Calculations on Mo4W2Si3 (C2) with TPSS yield a DOS near EF (about ±0.4 eV) of 0.464 states/eV per atom. With DFT-PBEsol, we obtain for Ba₂IrO₄ (I4/mmm, No. 139) a DOS near EF (about ±0.4 eV) of 0.463 states/eV per atom. With DFT-PBEsol, we obtain for a substitutional indium impurity at the aluminum site (In_{Al}) in Ca₂Pd₄AlGe₃ (P-4m2, No. 115) (1 of 4 replaced) a DOS near EF (about ±0.4 eV) of 0.517 states/eV per atom. Calculations on a neutral missing iridium atom (v_{Ir}) in CaMg₄Ir (Pmma, No. 51) (supercell of 24 atoms) with DFT-PBEsol yield a DOS near EF (about ±0.4 eV) of 0.546 states/eV per atom. Calculations on a neutral Hf vacancy in Hf2ZrFe9 (R-3m) (36-atom cell) with vdW-DF-C09 yield a DOS near EF (about ±0.4 eV) of 1.077 states/eV per atom, a spin polarisation in the vicinity of the Fermi level of -7.54 %, a total spin magnetic moment of the cell of 38.75 μ_B and a maximum site-projected spin moment of 1.761 μ_B. With mBEEF, we obtain for a neutral missing platinum atom (v_{Pt}) in PtPdAgB (R3m, No. 160) (supercell of 28 atoms) a DOS near EF (about ±0.4 eV) of 0.229 states/eV per atom. Calculations on a neutral missing gold atom (v_{Au}) in BaAuZn₂Ga (I4mm, No. 107) (supercell of 25 atoms) with DFT-PBEsol yield a DOS near EF (about ±0.4 eV) of 0.506 states/eV per atom. With DFT (r2SCAN), we obtain for a neutral platinum-on-iridium antisite (Pt_{Ir}) in IrPt₇ (Fm-3m, No. 225) (supercell of 32 atoms) a DOS near EF (about ±0.4 eV) of 1.435 states/eV per atom. With TASK, we obtain for a neutral Li vacancy (next to 4 Li and 4 Tl) in Li3Tl (Fm-3m) (32-atom cell) a DOS near EF (about ±0.4 eV) of 0.350 states/eV per atom. Calculations on a substitutional zinc impurity at the tin site (Zn_{Sn}) in YRh₃Sn₂ (P6mm, No. 183) (1 of 12 replaced) with hybrid DFT (HSE06) yield a DOS near EF (about ±0.4 eV) of 0.268 states/eV per atom. Calculations on Bi substituting for Si in A15 Nb3Si (Pm-3n) (1 in 16) with DFT (LDA) yield a DOS near EF (about ±0.4 eV) of 1.053 states/eV per atom. Calculations on a neutral gallium-on-boron antisite (Ga_{B}) in LaRu₂Ga₂B (P4/mmm, No. 123) (supercell of 24 atoms) with hybrid DFT (HSE06) yield a DOS near EF (about ±0.4 eV) of 0.228 states/eV per atom.